DFT results

| Compound | Space group | Case | Method | Remark | Result | experiment |
|---|---|---|---|---|---|---|
| hexagonal CsVCl$_{3}$ | No. 194 | - | MACE-MPA-0 (machine-learned potential) | not the ground state | lowest optical phonon frequency at Γ (imaginary shown as negative) 33.55 cm^-1 | - |
| W$_{2}$NbIr | No. 131 | - | MS-PBEl | - | electronic density of states near the Fermi level (within about 0.2 eV) 1.113 states/eV per atom | - |
| InAlP$_{2}$ | No. 115 | under biaxial strain of +1.5% in the (100) plane | DFT-r2SCAN | - | length of lattice vector c 11.57 Å; ρ 3.602 g/cm^3; mean NN distance 2.458 Å; minimum first-shell distance around In 2.540 Å; longest In–neighbour distance in the first coordination sphere 2.562 Å; lattice strain perpendicular to the (100) planes -0.916 % | - |
| AgZn$_{2}$GaSe$_{4}$ | No. 121 | -2.4% uniaxial deformation along [110] | DFT-PBEsol | - | average volume per atom 23.1 Å³/atom | - |
| Nb$_{5}$Ga | No. 10 | +1.5% uniaxial deformation along [100] | MACE-MPA-0 (machine-learned potential) | without LO-TO splitting | highest-frequency Γ mode without LO–TO splitting 224 cm^-1 | - |
| monoclinic ordered Rb$_{0.5}$K$_{1.5}$N$_{2}$F | Cm | at 5 GPa | r2SCAN+SOC | - | average volume per atom 16.7 Å³/atom | - |
| MgPd$_{2}$Ga | No. 63 | - | DFT-PBEsol | - | electronic density of states near the Fermi level (within about 0.2 eV) 0.385 states/eV per atom; Voigt–Reuss–Hill shear modulus 35.46 GPa; Hill Young's modulus E$_{H}$ 97.71 GPa; polycrystalline Poisson's ratio ν (Hill average) 0.378; longitudinal sound velocity v$_{l}$ (polycrystalline) 4.576 km s⁻¹; polycrystalline transverse sound velocity 2.027 km s⁻¹ | - |
| moganite (SiO$_{2}$) | - | under biaxial strain of +1.5% in the (010) plane | r2SCAN+D3(BJ)-ATM | - | lowest optical phonon frequency at Γ (imaginary shown as negative) 63.20 cm^-1; ε$_{∞}$ (isotropic average) 2.375; directionally averaged long-wavelength refractive index 1.541 | unstrained SiO2 (amorphous): electronic permittivity = 2.13 (293 K, square of refractive index); unstrained SiO2 (quartz, P3121): refractive index = 1.544 (optical frequencies) |
| Au$_{2}$CuAl | No. 65 | - | r2SCAN-L | - | electronic density of states near the Fermi level (within about 0.2 eV) 0.267 states/eV per atom; average Fermi velocity 11.24 10⁵ m/s | - |
| TaNb2TiC4 | P3m1 | - | DFT-PBEsol | doubtful: the cell is unstable against strain in DFT | stiffness matrix element C11 238.8 GPa; stiffness matrix element C12 356.8 GPa; stiffness matrix element C13 64.99 GPa; stiffness matrix element C33 356.4 GPa; stiffness matrix element C44 73.72 GPa | - |
| MgLu$_{2}$Zn | No. 225 | - | DFT-PBEsol | - | ρ 8.223 g/cm^3; mean NN distance 3.066 Å; lattice parameter a 7.082 Å; Lu-site bond length averaged over the 8 nearest neighbours 3.066 Å | - |
| AlN | No. 136 | - | PET-OMAD-S (machine-learned potential) | - | Voigt–Reuss–Hill shear modulus 92.02 GPa; Hill Young's modulus E$_{H}$ 236.4 GPa; stiffness matrix element C11 244.8 GPa; stiffness matrix element C12 141.5 GPa; stiffness matrix element C13 129.0 GPa; stiffness matrix element C33 382.9 GPa | AlN (P63mc): shear modulus = 137 GPa (ceramic, 298 K, hot-pressed); AlN (hexagonal, P63mc): Young's modulus = 345 GPa |
| PdCu$_{4}$Sb | No. 216 | under 8 GPa pressure | r2SCAN+rVV10 | - | electronic density of states near the Fermi level (within about 0.2 eV) 0.368 states/eV per atom | - |
| Al$_{5}$P$_{3}$NSb | No. 160 | - | DFT-PBEsol | - | average volume per atom 19.7 Å³/atom | - |
| YAlI$_{4}$ | No. 12 | - | DD-RSH-CAM | - | calculated E$_{g}$ (direct) 1.670 eV | - |
| Na$_{2}$Ga$_{2}$O$_{2}$SSe | No. 6 | under biaxial strain of +2% in the (001) plane, other dimensions fixed | DFT-HSE06 | - | calculated VBM–CBM gap 3.46 eV | - |
| YInAl2N4 | I-4 | +4.5% biaxial strain in the (001) plane | DFT (LDA) | - | energy difference ΔE with respect to the unstrained lattice 11.68 meV per atom; direction-averaged in-plane stress σ$_{ip}$ (positive for tension) 2.689 GPa | - |
| W$_{3}$VSi$_{4}$ | No. 47 | - | PET-OMat-S (machine-learned potential) | - | lowest optical phonon frequency at Γ (imaginary shown as negative) -155.3 cm^-1 | - |
| WRu$_{3}$Co$_{2}$ | No. 187 | - | DFT-r2SCAN | - | magnetic moment 0.63 μB per atom | - |
| CoAgTe$_{4}$ | No. 10 | - | r2SCAN+rVV10 | - | average volume per atom 25.0 Å³/atom | - |
| SrCu$_{2}$Se$_{2}$ | No. 139 | - | DFT-PBEsol | - | formation energy -0.84 eV atom⁻¹ | - |
| CdCo2P2 | I4/mmm | - | DFT-r2SCAN | - | formation energy -0.26 eV atom⁻¹ | - |
| V$_{4}$MoAl | No. 123 | under 6 GPa pressure | mTASK | - | electronic density of states near the Fermi level (within about 0.2 eV) 0.698 states/eV per atom | - |
| Cu$_{2}$MnSiSe$_{4}$ | No. 121 | under biaxial strain of +1.6% in the (001) plane, other dimensions fixed | DFT-HSE06 | - | magnetic moment 0.62 μB per atom | - |
| RbNaNb$_{2}$O$_{6}$ | No. 6 | - | MACE-MPA-0 (machine-learned potential) | without LO-TO splitting | highest-frequency Γ mode without LO–TO splitting 807 cm^-1 | - |
| Zn$_{5}$SSe$_{3}$Te | No. 44 | - | AM05 | doubtful: it includes the strain energy of another functional's geometry | formation energy -0.53 eV atom⁻¹ | - |
| ilmenite CdSnO$_{3}$ | - | under biaxial strain of +2.4% in the (10$\bar{1}$0) plane, other dimensions fixed | DFT-PBEsol | doubtful | static k value 15.0 | - |
| V$_{2}$Pt$_{3}$ | No. 139 | - | DFT-r2SCAN | - | stiffness matrix element C33 421.7 GPa; stiffness matrix element C44 123.4 GPa; polycrystalline Poisson's ratio ν (Hill average) 0.288; longitudinal sound velocity v$_{l}$ (polycrystalline) 5.176 km s⁻¹; polycrystalline transverse sound velocity 2.825 km s⁻¹; Debye temperature from elastic constants 386.9 K | - |
| Rb$_{3}$KI$_{4}$ | No. 65 | under biaxial strain of -2% in the (001) plane | MACE-MPA-0 (machine-learned potential) | - | average volume per atom 49.2 Å³/atom | - |
| CaSc2O4 | Fd-3m | - | r2SCAN+D3(BJ) | - | reciprocal of the direction-averaged inverse hole effective mass 1.556 m0 | - |
| Cu$_{3}$SbS$_{4}$ | No. 215 | - | DFT-r2SCAN | - | lattice parameter a 5.373 Å; ρ 4.716 g/cm^3; mean NN distance 2.308 Å; mean S–neighbor distance (4 nearest neighbors) 2.329 Å | Cu3SbS4 (famatinite, I-42m): density = 4.69 g/cm³ (299 K, X-ray cell volume) |
| rhombohedral alite (Ca$_{3}$SiO$_{5}$) | - | [0001] axis strained by +1%, remaining dimensions unchanged | DFT-PBEsol | - | energy difference ΔE with respect to the unstrained lattice 0.692 meV per atom; longitudinal stress in uniaxial tension (+) or compression (−) 1.632 GPa | - |